Computed values

## diamond cubic Si (Fd-3m), B on Si's site next to interstitial Ni, charge 0, spin 1/2, about Cs symmetry, nucleus: Si with 4 Si at 2.35 to 2.38 Å, 4.4 Å from the atom with the most spin, mean of 2 alike
HSE06 results
Voronoi atomic spin population ρ: 0.009 electrons
PAW-sphere s spin population of the atom: 0.001 electrons
p-orbital spin population in the atom's PAW sphere: 0.003 electrons

## a-Sn-Zn-O (Sn:Zn = 1:2) containing an H_i defect, simulation cell of 154 atoms, sample ID 5
r²SCAN + transition-state theory results
remark: a learned potential made the glass; the activation energy is too high, to judge by measurements on In-Ga-Zn oxides
log₁₀ Dq (cm² s⁻¹), q = +1, at 100 °C: -14.7
log₁₀ Dq (cm² s⁻¹), q = +1, at 200 °C: -11.9
log₁₀ Dq (cm² s⁻¹), q = +1, at 300 °C: -10.1
log₁₀ Dq (cm² s⁻¹), q = +1, at 400 °C: -8.9

## reaction Co(iPr-dad)* → Co(CH3CH(CH3)NCHCNCH(CH3)CH3)* + H* on Co/Si-terminated CoSi2(110), iPr-dad: 1,4-diisopropyl-1,4-diazabutadiene
rev-vdW-DF2 results
remark: this method puts whole depositions too far uphill
ΔE of reaction with adsorbates at infinite separation: 0.25 eV

## indium zinc oxide (amorphous, 1 In per 3 Zn), O atom (bonded to 3 In and 1 Zn; 2.92 Å from the defect) at an O vacancy (charge 0; the missing O was bonded to 4 Zn; nearest metals Zn at 1.2 Å, Zn at 1.5 Å, Zn at 2.6 Å, Zn at 3.0 Å and Zn at 3.0 Å)
r²SCAN results
remark: such values missed their lab check; a learned potential made the glass; it may ionize in a larger cell; includes a lasting rearrangement of the glass
¹⁷O quadrupolar coupling constant C_Q: 3.23 MHz
asymmetry parameter η of the electric field gradient tensor: 0.24

## zircon-type ZrSiO₄, Ba atom occupying a Si lattice site (Ba(Si))
r²SCAN with HSE06 band edges results
remark: the host's gap may be too narrow; the carriers probably lie mostly on the host's atoms
(3+/+) level relative to the valence band maximum: 0.93 eV
(3+/+) level's depth below the conduction band minimum: 5.52 eV
(+/0) level relative to the valence band maximum: 1.44 eV
donor ionization energy (+/0): 5.01 eV

## TaAl₃ (tantalum trialuminide) (I4/mmm), D0₂₂-type, tensile strain along [101] with all other stress components relaxed
PBEsol results
remark: not checked against measurements
engineering strain corresponding to the ideal tensile strength: 15 %

## GaN (gallium nitride), Ge atom occupying a Ga lattice site neighboring a P atom occupying a N lattice site (Ge(Ga)–P(N)), charge +1, Cs symmetry, local vibrational mode: the 3rd highest of 3, in a phonon gap
r²SCAN results
KE(defect P)/KE(mode): 0.75
kinetic energy fraction of the mode localized on the larger contributor of the 2 Ga neighbors at 2.22 Å from the defect P: 0.12
fraction of the mode's kinetic energy on a Ga atom 2.22 Å from the defect's P atom (smaller fraction of 2 such atoms): 0.10
vibration angle of the defect's P atom with respect to the c-axis: 85 deg

## clean (111) surface of aluminum, band of the C-O stretch of CO bonded to Al (mixed with the C-O stretch of CO bonded to Mo; one mode per cell) at the reacting site after the step Mo(CO)6 → Mo(CO)5* + CO*, 1.1 nm² supercell
rev-vdW-DF2 results
remark: not checked against measurements; the product may have lower forms
surface-normal component of the infrared intensity per cell: 3.6 km/mol

## amorphous Si₂N₂O with NH₂, OH and NH surface densities of 1.7, 3.4 and 3.4 nm⁻², respectively, etch step (*N)(*O)2Si(NH2) + HF(g) → (*O)2SiF(NH2) + *NH (HF breaking the Si-N back bond, with a neighbouring group of the surface as the proton's relay), Si center, neighbors before reaction O (1.63 Å), O (1.64 Å), N (1.71 Å) and N (1.72 Å), scission of the 1.72 Å bond, 1.18 nm² cell
r²SCAN+rVV10 results
remark: this method missed its lab check on barriers; its edge-sharing tetrahedra may be unusually reactive; one patch of a glass that a learned potential made; one site of one small amorphous model; the saddle covers only part of the step; the surface is metastable, as it has a lower form
activation barrier relative to the adsorbed reactants: 0.65 eV
relative TS energy (separated reactants = 0): -0.34 eV
energy barrier for the reverse reaction, starting from an intermediate: 0.38 eV

## bare Ru(0001), band of the symmetric Ru-Mo stretch of Mo bonded to three Cl and four Ru (mixed with the motion of the slab's own bonds; Mo-Cl stretch of Cl bonded to Mo and Ru; one mode per cell) at the reacting site after the step MoCl4* → MoCl3* + Cl* (earlier: MoCl5 dissociates at its bond to Cl), 1.0 nm² cell
r²SCAN+rVV10 results
remark: such values missed their lab check in r2SCAN+rVV10; the product may have lower forms
ω_harm: 310 cm-1

## one Hf atom on a perfect, vacancy-free 1T-PtS₂ ML sheet (freestanding)
HSE06+rVV10 on r²SCAN+rVV10 geometries results
remark: the same calculation in r2SCAN+rVV10 missed its lab check; at its deepest site the atom has taken the place of one Pt, which it pushed off
adsorption energy at the most stable site, relative to the isolated atom (positive = bound): 8.36 eV

## monoclinic hafnium oxide (P2₁/c), Ca atom occupying a Hf lattice site neighboring a Ta atom occupying a Hf lattice site (Ca(Hf)–Ta(Hf)), charge -2, spin 1/2, about C1 symmetry, nucleus: O with 1 Ta at 2.04 Å and 2 Hf at 2.06 to 2.12 Å, 2.04 Å from the atom with the most spin
r²SCAN on HSE06 geometries results
Voronoi atomic spin population ρ: 0.037 electrons

## gas-phase protolysis MgCp2 + HI → MgCpI + CpH
PW6B95-D3(BJ)//ωB97X-D3(BJ) results
heat of reaction ΔH at 298 K: -45.7 kJ mol⁻¹

## ordered Ga₀.₈₇₅Al₀.₁₂₅As (F4̄3m), Rh atom occupying an Al lattice site (Rh(Al)), alloy with ordered site occupancies
G₀W₀@r²SCAN + r²SCAN relaxation energies results
remark: spin-orbit coupling matters here, and is left out; less sure for a partly filled d or f shell; a lower state may be missing; a doubtful quasiparticle; not converged with the cell's size; not checked against measurements
acceptor ionization energy (0/-): 1.02 eV

## gaseous GeF(NH2)2, name: diamidofluorogermanium
binary-encounter-Bethe (BEB) theory on G0W0 levels//ωB97X-D3(BJ) results
remark: not checked against measurements
electron-impact ionization rate constant (Maxwellian EEDF, Te = 2 eV): 2.6e-16 m³/s
electron-impact ionization rate constant (Maxwellian EEDF, Te = 3 eV): 2e-15 m³/s
electron-impact ionization rate constant (Maxwellian EEDF, Te = 5 eV): 1.2e-14 m³/s
electron-impact ionization rate constant (Maxwellian EEDF, Te = 10 eV): 6.5e-14 m³/s

## α-quartz SiO2 (P3221), Hf on Si's site next to Hf on Si's site, charge +1, spin 1/2, about C1 symmetry, nucleus: O with 1 Si at 1.61 Å and 1 Hf at 1.90 Å, 2.51 Å from the atom with the most spin
r²SCAN on HSE06 geometries results
remark: in a test radical the isotropic part was over 25% off the all-electron value
¹⁷O A_iso: -9.64 MHz
¹⁷O anisotropic HFCC A_aniso (A∥ = A_iso + 2A_aniso): -11.1 MHz

## O atom transfer from adsorbed MoOI₂ to the Si-terminated Mo₅Si₃(110) surface, leaving MoI₂*
harmonic transition-state theory on rev-vdW-DF2 results
remark: this method missed its lab check on barriers; the saddle has no imaginary mode on a rigid slab
log10(kf/s⁻¹) at 200 °C: 9.3
log10(kf/s⁻¹) at 300 °C: 9.9
log10(kf/s⁻¹) at 400 °C: 10.4
log₁₀(k_−1/s⁻¹), reverse step, per site with θ = 1 for each reacting adsorbate, T = 300 °C: 3.0

## O monovacancy close to the am-SiO₂/beta-Ga₂O₃(2̄01) heterointerface, site 2.9 Å inside β-Ga₂O₃, measured from interface 1, coordinated by 4 Ga
r²SCAN results
remark: one site in one model; not converged with the cell's size; the same calculation in HSE06 missed its lab check
defect effective U parameter centered on charge state +1: -0.81 eV
defect effective U parameter centered on charge state -1: -0.96 eV

## V on Si's site near the interface of nitrided SiO2 on the polar faces of 4H-SiC, 3.1 Å into 4H-SiC from interface 1, Si face (0001) of 4H-SiC against nitrided SiO₂
r²SCAN results
remark: one site in one model
thermodynamic transition level ε(+1/0) relative to the 4H-SiC valence band maximum: 0.72 eV
thermodynamic transition level ε(0/-1) relative to the 4H-SiC valence band maximum: 1.49 eV

## TiB₂ (titanium diboride) (P6/mmm), vacancy-assisted Hf migration, Ti-site species + V_Ti pair, chemical-potential range cut off by elemental precipitation or spontaneous vacancies, stability against other compounds not imposed
r²SCAN results
remark: this method missed its lab check; may not be converged with the cell's size; diffusion in real samples may be far faster
diffusion activation energy at the equilibrium vacancy concentration under Ti-rich conditions: 11.80 eV
diffusion activation energy at the equilibrium vacancy concentration under B-rich conditions: 8.43 eV

## aqueous Si–N bond cleavage in Si(NHSiH₃)(OH)₂-NHSiH₃ (Si3N4 cluster model) by H2O with the assistance of NH₃, associative pathway, 3 additional explicit waters, etchant concentration 1 mol/L
ωB97M-V/C-PCM//B3LYP-D4 results
remark: this method missed its lab check; the change with temperature is unreliable; ωB97M-V's Si-N barriers are far below those from measured etch rates
log10 of the reaction rate per bond in 1/s from the Eyring equation at 80 °C with 1 M etchant: 0.0

## a-In–Ga–Zn–O with cation ratio In:Ga:Zn = 1:4:1, O atom (bonded to 1 In and 2 Ga; 3.30 Å from the defect) at interstitial H (charge -1; as H on metal; nearest metals Zn at 1.7 Å, Zn at 1.7 Å, Ga at 2.6 Å, Ga at 3.1 Å and In at 3.3 Å)
LAK on r²SCAN geometries results
remark: such values missed their lab check; a learned potential made the glass; usually not the lowest form at this charge
¹⁷O quadrupolar coupling constant C_Q: 5.52 MHz

## MgAl₂O₄ in non-crystalline form, one triplet O2 molecule, at rest in the deepest energy well of a single cell, centered 1.63 Å from the closest atom of the undisturbed matrix, with a closest contact of 2.37 Å between O and Mg
r²SCAN+rVV10 results
remark: a learned potential made the glass; bonds of the glass change; the search can miss sites where the gas takes an electron or reacts
Bader charge q_mol of the molecule: -0.19 e
ratio of the molecule's spin magnetic moment to its gas-phase value: 0.93
intramolecular bond distance: 1.238 Å
largest atomic displacement u_max (glass atoms only): 1.85 Å
E_strain (glass): 0.49 eV
ΔE_strain remaining in the host after gas removal: 0.28 eV

## pre-reaction complex of the gas-phase ligand exchange TiH₃Br + AlH₃ → TiH₄ + AlH₂Br, singlet spin state
ωB97X-D3(BJ) results
d(Al–Br) for the bond formed by the reaction: 4.47 Å
Al-Br MBO (bond formed on reaction): 0.00

## the product complex of the gas-phase ligand exchange MoBr4 + Al(CH3)3 → Mo(CH3)Br3 + Al(CH3)2Br, triplet
PW6B95-D3(BJ)//ωB97X-D3(BJ) results
remark: not checked against measurements
enthalpy minus the summed enthalpies of the isolated reactants, all at 298 K: -128.4 kJ mol⁻¹

## TS of the protolysis PtF₆(g) + HCl(g) → PtClF₅(g) + HF(g), triplet channel, reaction step 2 of 2
ωB97X-D3(BJ) results
imag. freq. (abs. value): 144 cm-1
Hirshfeld charge of the first reactant fragment: -0.26 e
total spin population on the atoms of the first reactant: 1.06

## gallium zinc oxide (amorphous, 1 Ga per 1 Zn), O atom (bonded to 2 Ga and 1 Zn; to 2 Ga and 2 Zn without the defect; 2.78 Å from the defect) at an O vacancy (charge 0; the missing O was bonded to 1 Ga and 2 Zn; nearest metals Zn at 1.4 Å, Ga at 1.7 Å, Zn at 1.9 Å, Ga at 3.1 Å and Ga at 3.4 Å)
HSE06 on r²SCAN geometries results
remark: such values missed their lab check; a learned potential made the glass
¹⁷O quadrupolar coupling constant C_Q: 4.19 MHz

## a-In–Ga–Zn–O with cation ratio In:Ga:Zn = 4:2:3, Zn atom (bonded to 4 O; 3.86 Å from the defect) at interstitial H (charge +1; as a hydroxyl; nearest metals In at 2.6 Å, In at 2.7 Å, In at 2.8 Å, In at 2.9 Å and Ga at 3.1 Å)
r²SCAN results
remark: such values missed their lab check; a learned potential made the glass
electric quadrupole interaction constant C_Q(⁶⁷Zn): 9.0 MHz
asymmetry parameter η of the electric field gradient tensor: 0.56

## *BH₃ → *BH₂ + *H on (CH₃)₃CN*-precovered Mo(321), 3.0 (CH₃)₃CN* nm⁻², 1.67 nm² surface supercell
rev-vdW-DF2 results
remark: this method missed its lab check on clean surfaces' barriers; the layer has a lower arrangement that the search missed; counts from the reactant's rearranged layer; the search may have missed a lower arrangement of the layer; the clean surface's cell may differ in width
ETS(covered) − ETS(clean), both relative to the gas phase: -0.26 eV

## polar orthorhombic (Pca21) Hf₀.₅Zr₀.₅O₂ with Pr on 6.25% of the cation sites and compensating vacancies on 1.56% of the O sites, mechanically free, single Hf₁₅Zr₁₅Pr₂O₆₃ SQS, monodomain, long axis as 1, polarization as 3, sign of P taken from the fluorite reference
r²SCAN results
remark: not checked against measurements
piezoelectric coefficient e33: -1.43 C m⁻²
piezoelectric coefficient e31: -1.80 C m⁻²
piezoelectric coefficient e32: -1.72 C m⁻²
piezoelectric coefficient e15: -0.33 C m⁻²
piezoelectric coefficient e24: 0.63 C m⁻²

## the transition state of the gas-phase oxidative addition Pt(CH3)2(CO)2 + SiH2Cl2 → Pt(SiH2Cl)(CH3)2Cl(CO)2, singlet path
ωB97X-D3(BJ) results
imag. freq. (abs. value): 102 cm-1
Hirshfeld charge of the first reactant fragment: 0.30 e

## gaseous ZnMe(OtBu), name: (tert-butoxo)(methyl)zinc
binary-encounter-Bethe (BEB) theory on Hartree-Fock orbitals with an ωB97M-V threshold results
remark: not checked against measurements
total electron-impact ionization cross section at 10 eV: 0.0978 Å²